Ge in Fd-3m, cubic, ordered alloy with Sn substituting for 1 of 8 Ge atoms, electrically neutral P-43m cell of Ge<sub>7</sub>Sn, tensile test along [111], fully relaxed apart from the imposed strain by r²SCAN (remark: on a k-mesh that may miss the band edges) => theoretical band gap (from the highest filled to the lowest empty level, so zero if the guest adds carriers, at 0% tensile strain) 0.00 eV, theoretical band gap (from the highest filled to the lowest empty level, so zero if the guest adds carriers, at 1% tensile strain) 0.00 eV, theoretical band gap (from the highest filled to the lowest empty level, so zero if the guest adds carriers, at 2.5% tensile strain) 0.00 eV, theoretical band gap (from the highest filled to the lowest empty level, so zero if the guest adds carriers, at 5% tensile strain) 0.00 eV, theoretical band gap (from the highest filled to the lowest empty level, so zero if the guest adds carriers, at 7.5% tensile strain) 0.00 eV, theoretical band gap (from the highest filled to the lowest empty level, so zero if the guest adds carriers, at 10% tensile strain) 0.00 eV
gas-phase reaction CH3NHCHCH2 → CH2CHNH + CH3 by RPBE//PBE0-D3(BJ) => reaction enthalpy at 298 K 258.2 kJ/mol
bare Cu(111), reaction HfCp(NMe2)3 → C11H22HfN3* + H* (by C-H scission; HfCp(NMe2)3 = (cyclopentadienyl)tris(dimethylamido)hafnium), 0.88 nm² cell by optB88-vdW//r2SCAN+rVV10 (remark: r2SCAN+rVV10 missed its lab check on barriers) => transition-state energy (relative to the separated reactants) -0.53 eV
monolayer MoS<sub>2</sub> with 1.4 H per nm² adsorbed, removal of one surface atom as SH(g), surface unit cell of 1.40 nm² by RPBE//r2SCAN+rVV10 (remark: not checked against measurements; an upper bound) => removal energy (at the easiest site found, with any ligands taken from the surface) 1.97 eV
[Fe(C<sub>2</sub>H<sub>4</sub>O<sub>7</sub>P<sub>2</sub>)(H<sub>2</sub>O)<sub>4</sub>]²⁻(aq), octahedral, quintet, ligand bound by 2 phosphoryl O, protonated at alcohol O; ligand, in any protonation state: 1-hydroxyethane-1,1-diphosphonate by ωB97M-V/SMD//B3LYP-D4 with no outer waters => HOMO energy -7.859 eV, LUMO energy (may be a diffuse state) 0.668 eV, continuum solvation energy -1065.2 kJ/mol, dipole moment (about the center of mass) 29.11 D
monoclinic As<sub>2</sub>Se<sub>3</sub>, P<sub>As</sub>, at the 4e position coordinated by 3 Se atoms, mean bond length 2.42 Å, using elemental reservoirs by r2SCAN+rVV10 with HSE06 band edges (remark: not checked against measurements) => formation energy with Fermi level in mid gap 0.18 eV, most stable charge with Fermi level in mid gap 0.00 e
Ru(chd)(CO)3 adsorbed on Al-terminated RuAl(100), chd: 1,3-cyclohexadiene by detailed balance with unit sticking on r2SCAN+rVV10//rev-vdW-DF2 (remark: the same calculation in rev-vdW-DF2 missed its lab check on binding energies; an adsorbed state has a lower form, perhaps behind a barrier) => log10 of the desorption rate constant in s⁻¹ (200 °C) 7.3, log10 of the desorption rate constant in s⁻¹ (300 °C) 9.4, log10 of the desorption rate constant in s⁻¹ (400 °C) 10.9
amorphous In-Ga-Zn oxide (In:Ga:Zn = 4:1:1), Zn atom (bonded to 5 O; to 4 O without the defect; 2.46 Å from the defect) at interstitial H (charge -1; as a hydroxyl; nearest metals Zn at 2.5 Å, In at 2.8 Å, In at 2.8 Å, Ga at 3.0 Å and Ga at 3.1 Å) by LAK on r2SCAN geometries (remark: such values missed their lab check; a learned potential made the glass; it may ionize in a larger cell; metals trap two of the electrons, and in HSE06 such forms are almost never as stable as charge +1) => quadrupole coupling C_Q of ⁶⁷Zn -30.7 MHz